{"compound": "Cl_O in a-InGaZnO₄ (cooling rate 3 K/ps)", "system": "first shell of the O site before the defect is introduced: Ga at 1.87 Å, Zn at 2.06 Å, In at 2.12 Å", "method": "DD-PBE0", "remark": "a learned potential made the glass; not checked against measurements; one site in one model", "transition level below conduction band (+1/-1) [eV]": -0.36}
{"compound": "(2×2)-O/Ru(0001) (0.25 ML, hcp hollow)", "system": "C atom (in C2H6N; bonded to 3 H and N; C-N 1.47 Å) of the adsorbed product of the step Hf(NMe2)4 → Hf(NMe2)3* + NMe2*, surface coverage 0.99 nm⁻²", "method": "r2SCAN+rVV10", "remark": "the product may have lower forms", "shortest bond length C-H [Å]": 1.09, "longest bond length C-H [Å]": 1.10, "height above the adsorbate-free surface's top heavy atom [Å]": 1.6}
{"compound": "gaseous Pt(O2CH)2⁻", "system": "doublet, rearranged, anion of: bis(formato)platinum", "method": "ωB97X-D3(BJ)", "shortest Pt-O distance [Å]": 2.050}
{"compound": "initially bare rutile TiO2(110), after replacing 3.5 O per nm² by 2 F each", "system": "removal of one surface atom as TiF4(g), 1.15 nm² cell", "method": "RPBE//r2SCAN+rVV10", "remark": "not checked against measurements; an upper bound; sensitive to the slab's thickness", "removal energy (at the easiest site found, with any ligands taken from the surface) [eV]": 1.03}
{"compound": "wurtzite Al₀.₆₇Sc₀.₃₃N with 16.7% In on the cation sublattice", "system": "zero stress, one Al₂₄Sc₁₆In₈N₄₈ special quasirandom structure (SQS)", "method": "r2SCAN+rVV10", "remark": "this method missed its lab check", "optical permittivity perpendicular to c": 5.31, "optical permittivity along c": 5.58}
{"compound": "w-AlN with 25% La on the cation sublattice, ordered as complete columns parallel to c", "system": "fully relaxed Al₃₆La₁₂N₄₈ supercell", "method": "HSE06 hybrid DFT", "remark": "this method missed its lab check", "calculated band gap (counting any defect levels) [eV]": 3.19}
{"compound": "amorphous multicomponent oxide with In, Ga and Zn cations in a mole ratio of 5:1:3", "system": "O atom (bonded to 1 In, 1 Ga and 1 Zn; 3.44 Å from the defect) at interstitial H (charge -1; as H on metal; nearest metals Zn at 1.7 Å, Zn at 1.8 Å, Zn at 1.9 Å, In at 3.3 Å and In at 3.3 Å)", "method": "r2SCAN meta-GGA", "remark": "such values missed their lab check; a learned potential made the glass; usually not the lowest form at this charge", "quadrupole coupling C_Q of ¹⁷O [MHz]": 4.73, "field-gradient asymmetry η": 0.34}
{"compound": "AlN, layered hexagonal, buckling suppressed by constraint, Er dopant on 33.3% of cation sites", "system": "zero stress, one Al₃₂Er₁₆N₄₈ special quasirandom structure (SQS)", "method": "DFT (PBEsol)", "remark": "not checked against measurements", "energy relative to the wurtzite phase [meV per formula unit]": 162.5}
{"compound": "gas-phase silylation Rh(C2H4)2Cp + SiH4 → Rh(C2H4)2(SiH3) + CpH", "method": "PW6B95-D3(BJ)//ωB97X-D3(BJ)", "remark": "not checked against measurements; a lower saddle may exist", "transition-state enthalpy at 298 K (relative to the separated reactants, singlet path, step 2 of 2) [kJ/mol]": 117.7}
{"compound": "pristine Cu(111) compared to a-Al₂O₃ with a surface OH density of 7.2 per nm²", "system": "initial uptake of HfCl4 after the inhibitor pyridine (100 Pa; a layer with a one-molecule gap in each cell wherever it stays), at 10 Pa precursor", "method": "transition-state theory on optB88-vdW//r2SCAN+rVV10 (no better than guessing on published processes)", "remark": "r2SCAN+rVV10 missed its lab check on sticking probabilities; first steps on ideal surfaces, not a film's selectivity; one patch of a glass that a learned potential made; the limits are for a further step that takes 1 s or no time; the slab has a lower form; this approach missed its lab check on selectivity; uptake on Al2O3 may be too high; uptake on Cu(111) is rough", "lower limit of log10 of the uptake rate on Cu(111) over that on Al2O3 (150 °C)": -8.1, "lower limit of log10 of the uptake rate on Cu(111) over that on Al2O3 (250 °C)": -9.6, "lower limit of log10 of the uptake rate on Cu(111) over that on Al2O3 (350 °C)": -10.6, "upper limit of log10 of the uptake rate on Cu(111) over that on Al2O3 (150 °C)": 0.0, "upper limit of log10 of the uptake rate on Cu(111) over that on Al2O3 (250 °C)": 0.0, "upper limit of log10 of the uptake rate on Cu(111) over that on Al2O3 (350 °C)": 0.0}
{"compound": "amorphous Si₃N₄ surface with 4.3 NH₂ nm⁻² and 4.3 NH nm⁻²", "system": "pyrrole adsorbed, in-plane cell area 1.16 nm², pressure of the gas 10 Pa", "method": "transition-state theory on HSE06-D3(BJ)//r2SCAN+rVV10", "remark": "not checked against measurements; one patch of a glass that a learned potential made; the slab has a lower form", "log10 of the equilibrium fractional coverage by the intact molecule, ignoring reactions (250 °C)": -4.5}
{"compound": "dried amorphous SiO2, with strained, exposed Si and 1.4 free OH per nm²", "system": "C atom (bonded to 3 H and O) of intact adsorbed MeOH, coverage 0.69 per nm²", "method": "r2SCAN+rVV10", "remark": "one small patch, and a learned potential made the glass; the surface is metastable, as it has a lower form", "shortest bond length C-H [Å]": 1.08, "longest bond length C-H [Å]": 1.09, "bond length C-O [Å]": 1.46, "height above the adsorbate-free surface's top heavy atom [Å]": 0.4}
{"compound": "bare Mo(110)", "system": "inhibitor layer of methoxytrimethylsilane (bound by SiMe3(OMe) → SiC4H11O* + ½ H2), 1.54 nm² cell", "method": "optB88-vdW//r2SCAN+rVV10", "remark": "r2SCAN+rVV10 missed its lab check on layers' densities and losses", "saturation coverage (until sites run out or further molecules gain over 0.9 eV less than the first) [molecules per nm²]": 2.6}
{"compound": "Al₀.₇₅Sc₀.₂₅N, layered hexagonal, buckling suppressed by constraint, In dopant on 16.7% of cation sites", "system": "zero stress, one Al₂₈Sc₁₂In₈N₄₈ special quasirandom structure (SQS)", "method": "r2SCAN+rVV10", "remark": "not checked against measurements", "energy relative to the wurtzite phase [meV per formula unit]": 174.5}
{"compound": "hexagonal La₂O₃", "system": "native O interstitial, charge -1, spin 1/2, about C2h symmetry, nucleus: O with 6 O at 2.45 to 2.63 Å and 6 La at 2.65 to 2.69 Å, part of the defect and with the most spin", "method": "HSE06 hybrid DFT", "remark": "this charge is never the stable one", "net p spin on the atom (in its PAW sphere) [electrons]": 0.635}
{"compound": "Cl at the Cu Σ11 (113) symmetric tilt GB with [11̄0] tilt axis (fcc)", "system": "1 solute atom per 0.85 nm²", "method": "RPBE", "remark": "only its sign in r2SCAN was checked against measurements", "Rice-Wang change in the work of separation per solute atom (negative if embrittling) (solute left where the cleavage finds it) [eV]": -3.12}
{"compound": "TiI₄ adsorbate on a hydroxylated α-Al₂O₃(0001) surface with a bridging OH coverage of 15.3 per nm²", "system": "molecularly adsorbed at 0.73 per nm²", "method": "r2SCAN+rVV10", "shortest bond from adsorbate Ti to surface O [Å]": 2.14, "shortest hydrogen bond (O-H···I, from the surface's H to the acceptor) [Å]": 2.42, "largest change in I-Ti bond length on adsorption [Å]": 0.361}
{"compound": "ZnP4", "space_group": "P41212", "method": "rev-vdW-DF2", "remark": "not checked against measurements", "formation energy (from solid Zn and black phosphorus) [eV per atom]": -0.12}
{"compound": "amorphous multicomponent oxide with In, Ga and Zn cations in a mole ratio of 1:2:1", "system": "O atom (neighbours Ga at 1.81 Å (which has 4 O), Zn at 1.95 Å (4 O), In at 2.28 Å (4 O); 3.19 Å from the defect) at an O vacancy (charge 0; the missing O was bonded to 1 In and 2 Ga; nearest metals Ga at 1.4 Å, In at 1.7 Å, Ga at 2.9 Å, Zn at 3.3 Å and Ga at 3.4 Å)", "method": "r2SCAN meta-GGA", "remark": "such values missed their lab check; a learned potential made the glass", "quadrupole coupling C_Q of ¹⁷O [MHz]": 4.70, "field-gradient asymmetry η": 0.40}
{"compound": "neutral Si atom interacting with a neutral W atom in vacuum", "system": "most stable electronic state found, E = 0 for the dissociated atoms", "method": "scalar-relativistic LDA", "remark": "not checked against measurements", "interaction energy (0.25 Å apart) [eV]": 9673.6, "interaction energy (0.3 Å apart) [eV]": 6144.4, "interaction energy (0.35 Å apart) [eV]": 4107.1, "interaction energy (0.4 Å apart) [eV]": 2853.8, "interaction energy (0.45 Å apart) [eV]": 2031.1, "interaction energy (0.5 Å apart) [eV]": 1463.5}
{"compound": "gas-phase dissociative electron attachment e⁻ + ZrCpF2 → ZrF2 + Cp⁻", "method": "PBE0-D3(BJ)//ωB97X-D3(BJ)", "remark": "not checked against measurements; a ground state's spin is unsure", "thermochemical threshold energy at 0 K [eV]": 2.85}
{"compound": "gas-phase reaction Ge2H6 + H2O → GeH2(GeH3)(OH) + H2", "method": "transition-state theory on PBE0-D3(BJ)", "remark": "not checked against measurements; the barrier from the reactants' complex may be much higher", "log10 of the rate per molecule in s⁻¹ under 100 Pa of the co-reactant (200 °C)": -17.3, "log10 of the rate per molecule in s⁻¹ under 100 Pa of the co-reactant (300 °C)": -13.6, "log10 of the rate per molecule in s⁻¹ under 100 Pa of the co-reactant (400 °C)": -11.0}
{"compound": "reaction Rh(hfac)(CO)2* + O* → Rh(CO)2* + CF3C(O)2CHC(CF3)O* on Rh(111)", "system": "hfac: hexafluoroacetylacetonate", "method": "rev-vdW-DF2", "remark": "this method puts whole depositions too far uphill", "reaction energy (each species adsorbed separately) [eV]": 0.94}
{"compound": "substitutional Au on the Cu site in amorphous Cu₅₀Ta₅₀", "system": "mean value over the sites sampled", "method": "r2SCAN meta-GGA", "remark": "not checked against measurements; a learned potential made the glass; only 2 sites gave a value", "substitution energy (against bulk Au and bulk Cu) [eV]": 0.00}